We ran r²SCAN on r²SCAN+rVV10 geometries on a free-standing (010) film of 6 cation layers cut from monoclinic (P21/c) HfO2 (with 2 HCl taken up on each face per 26 Å² cell) (remark: not checked against measurements) and found that its surface energy σ (mean of both faces, relative to the crystal and free HCl at 0 K) is -0.1 J/m^2, its relative energy (references: bulk monoclinic P21/c and free HCl, 0 K) is -19.0 meV per cation and its average adsorption energy E_ads per HCl molecule, referenced to the clean slab (negative if favourable) is -1.343 eV.